Simulation summary

rev-vdW-DF2 predicts that OH(ads) on (CH$_3$)$_3$CN-precovered Mo(110) with a (CH$_3$)$_3$CN areal density of 2.9 × 10^14 cm⁻² (periodic surface cell of 1.75 square nanometres) (remark: this method missed its lab check on clean surfaces; the clean surface's cell may differ in width) has a change in adsorption energy from the clean surface (positive if weaker) of 0.09 eV.
rev-vdW-DF2 gives HCO(ads) on Ru(0001) precovered with cyclopentadienyl (Cp) groups at 1.3 per nm² (periodic surface cell of 1.59 square nanometres) (remark: this method missed its lab check on clean surfaces; an adsorbed state may be short-lived; the clean surface's cell may differ in width) a change in adsorption energy from the clean surface (positive if weaker) of -0.01 eV.
r2SCAN+rVV10//rev-vdW-DF2 predicts that COOH/Rh(111) (methylcyclopentadienyl precoverage 1.9 nm⁻²) (periodic surface cell of 1.57 square nanometres) (remark: the same calculation in rev-vdW-DF2 missed its lab check on clean surfaces; the slab's lower magnetic state isn't used; the clean surface's cell may differ in width) has a change in adsorption energy from the clean surface (positive if weaker) of -0.09 eV.
rev-vdW-DF2 predicts that atomic Cl adsorbed on Co/Si-terminated CoSi(100) precovered with 1.9 (EtCp) per nm² (periodic surface cell of 1.56 square nanometres) (remark: this method missed its lab check on clean surfaces; the clean surface's cell may differ in width) has a change in adsorption energy from the clean surface (positive if weaker) of -0.12 eV.
r2SCAN+rVV10//rev-vdW-DF2 gives O-precovered Ir(211) (9.1 O per nm²) with adsorbed O$_2$ (periodic surface cell of 1.09 square nanometres) (remark: the same calculation in rev-vdW-DF2 missed its lab check on clean surfaces; the layer rearranges into a higher form than its reference, and a lower one may exist; it may split as it lands; the layer has a lower arrangement that the search missed; the search may have missed a lower arrangement of the layer) a change in adsorption energy from the clean surface (positive if weaker) of 1.32 eV.